Computed values

Q: What does RPBE + harmonic transition-state theory on rescaled rev-vdW-DF2 geometries and vibrations give for out-diffusion of sulfur at the stepped (10-15) surface of ruthenium (1.0 S atoms/nm², from its most stable site up to 2.15 Å deep to that on the surface) (remark: not checked against measurements; a host atom moved far off its site; metastable, as a structure with a displaced host atom lies lower; the saddle leads to a state with a displaced host atom)?
A: The base-10 logarithm of the rate constant in s⁻¹ at 200 °C is 6.8, the base-10 logarithm of the rate constant in s⁻¹ at 300 °C is 7.9 and the base-10 logarithm of the rate constant in s⁻¹ at 400 °C is 8.6.

Task: estimate the RPBE + harmonic transition-state theory on rescaled rev-vdW-DF2 geometries and vibrations result for inward diffusion of B at the Si/Ti-terminated TiSi(210) surface (axes b < c < a, 1.0 B atoms/nm², from its most stable site up to 2.15 Å deep to that 2.15 to 4.3 Å deep) (remark: not checked against measurements; run without spin, though it may be magnetic; a host atom moved far off its site).
Answer: base-10 logarithm of the rate constant in s⁻¹ at 200 °C -16.7, base-10 logarithm of the rate constant in s⁻¹ at 300 °C -11.6 and base-10 logarithm of the rate constant in s⁻¹ at 400 °C -8.0

Task: estimate the rev-vdW-DF2 + harmonic transition-state theory result for subsurface F migration toward the (100) surface of Mo (1.3 F atoms/nm², from its most stable site 2.15 to 4.3 Å deep to that up to 2.15 Å deep) (remark: not checked against measurements).
Answer: base-10 logarithm of the rate constant in s⁻¹ at 200 °C 9.8, base-10 logarithm of the rate constant in s⁻¹ at 300 °C 10.4 and base-10 logarithm of the rate constant in s⁻¹ at 400 °C 10.8

Task: estimate the BEEF-vdW + harmonic transition-state theory on rescaled rev-vdW-DF2 geometries and vibrations result for inward diffusion of S at the Si/Ti-terminated C54-TiSi2(131) surface (axes a < b < c, 1.4 S atoms/nm², from its most stable site on the surface to that 2.15 to 4.3 Å deep) (remark: not checked against measurements; rough, as the saddle is mainly a motion of other atoms; the saddle leads to a state with a displaced host atom).
Answer: base-10 logarithm of the rate constant in s⁻¹ at 200 °C -45.0, base-10 logarithm of the rate constant in s⁻¹ at 300 °C -34.9 and base-10 logarithm of the rate constant in s⁻¹ at 400 °C -27.9

Q: What does transition-state theory on r2SCAN+rVV10 give for the reaction Se-Se + H2 → Se-H + H-Se of one molecule with one Se-Se bond in amorphous phase of GeSe₂ (at one 2.41 Å bond picked for a low transition state, with the attacked Se bonded to 1 Ge and 1 Se, and the leaving Se to 1 Se and 1 Ge at an angle of 96° to the bond) (remark: not checked against measurements; a learned potential made the glass; may be several orders of magnitude too high; no tunnelling or back reaction)?
A: The log10 of the first-order rate constant in s⁻¹ at 25 °C for a molecule adjacent to the bond is -9.1 and the decadic logarithm of the rate in s⁻¹, normalised per bond, with the dissolved molecules in equilibrium with 1 bar of gas at 25 °C is -16.6.

Task: estimate the RPBE + harmonic transition-state theory on rescaled rev-vdW-DF2 geometries and vibrations result for inward diffusion of Cl at the Si-terminated (10-11) facet of the hexagonal phase of MoSi₂ (1.4 Cl atoms/nm², from its most stable site on the surface to that up to 2.15 Å deep) (remark: not checked against measurements; a lower route may have been missed; the saddle leads to a state with a displaced host atom).
Answer: base-10 logarithm of the rate constant in s⁻¹ at 200 °C -71.5, base-10 logarithm of the rate constant in s⁻¹ at 300 °C -57.0 and base-10 logarithm of the rate constant in s⁻¹ at 400 °C -46.7

Task: estimate the r2SCAN+rVV10 + harmonic transition-state theory on rescaled rev-vdW-DF2 geometries and vibrations result for outward O diffusion at ScSi(010) (Sc-terminated) (axes c < a < b, the most weakly bound atom of an adsorbed layer of 5.2 O atoms/nm² (3 per cell), with the others left on the surface, from its most stable site up to 2.15 Å deep to that on the surface) (remark: not checked against measurements).
Answer: base-10 logarithm of the rate constant in s⁻¹ at 200 °C 5.8, base-10 logarithm of the rate constant in s⁻¹ at 300 °C 7.1 and base-10 logarithm of the rate constant in s⁻¹ at 400 °C 8.0

Task: estimate the transition-state theory on r2SCAN+rVV10 result for the reaction Si-O + HCl → Si-Cl + H-O of one molecule with one Si-O bond in densified SiO₂ glass (at one 1.62 Å bond picked as typical, with the attacked Si bonded to 4 O, and the leaving O to 2 Si at an angle of 139° to the bond) (remark: not checked against measurements; the glass is a bond-switching model; may be several orders of magnitude too high; the attacked bond doesn't fully break; no tunnelling or back reaction).
Answer: log10 of the first-order rate constant in s⁻¹ at 25 °C for a molecule adjacent to the bond -10.8 and decadic logarithm of the rate in s⁻¹, normalised per bond, with the dissolved molecules in equilibrium with 1 bar of gas at 25 °C -31.7

Q: What does transition-state theory on r2SCAN+rVV10 give for the reaction Ge-O + CH3OH → Ge-OCH3 + H-O of one molecule with one Ge-O bond in amorphous GeO2 (at one 1.76 Å bond picked as typical, with the attacked Ge bonded to 4 O, and the leaving O to 2 Ge at an angle of 126° to the bond) (remark: not checked against measurements; a learned potential made the glass; may be several orders of magnitude too high; the attacked bond doesn't fully break; no tunnelling or back reaction)?
A: The log10 of the first-order rate constant in s⁻¹ at 25 °C for a molecule adjacent to the bond is -10.8 and the decadic logarithm of the rate in s⁻¹, normalised per bond, with the dissolved molecules in equilibrium with 1 bar of gas at 25 °C is -10.8.

Task: estimate the rev-vdW-DF2 + harmonic transition-state theory result for outward H diffusion at Al₃Ta(110) (Al-terminated) (1.4 H atoms/nm², from its most stable site 2.15 to 5 Å deep to that up to 2.15 Å deep, no tunneling) (remark: not checked against measurements).
Answer: base-10 logarithm of the rate constant in s⁻¹ at 200 °C 9.3, base-10 logarithm of the rate constant in s⁻¹ at 300 °C 9.9 and base-10 logarithm of the rate constant in s⁻¹ at 400 °C 10.4

Q: What does rev-vdW-DF2 + harmonic transition-state theory give for inward migration of atomic boron at the (110) surface of niobium (1.6 B atoms/nm², from its most stable site up to 2.15 Å deep to that 2.15 to 4.3 Å deep) (remark: not checked against measurements)?
A: The base-10 logarithm of the rate constant in s⁻¹ at 200 °C is -1.5, the base-10 logarithm of the rate constant in s⁻¹ at 300 °C is 1.0 and the base-10 logarithm of the rate constant in s⁻¹ at 400 °C is 2.8.

Task: estimate the transition-state theory on r2SCAN+rVV10 result for the reaction Si-O + H2 → Si-H + H-O of one molecule with one Si-O bond in amorphous MgSiO3 (at one 1.65 Å bond picked for a low transition state, with the attacked Si bonded to 4 O, and the leaving O to 1 Si and 2 Mg at angles of 93° and 113° to the bond) (remark: not checked against measurements; a learned potential made the glass; other bonds change too; may be several orders of magnitude too high; the search is unsure in glasses with a metal; the highest of 2 saddles; rough, as the saddle's unstable mode wasn't resolved; no tunnelling or back reaction).
Answer: log10 of the first-order rate constant in s⁻¹ at 25 °C for a molecule adjacent to the bond -14.3 and decadic logarithm of the rate in s⁻¹, normalised per bond, with the dissolved molecules in equilibrium with 1 bar of gas at 25 °C -23.4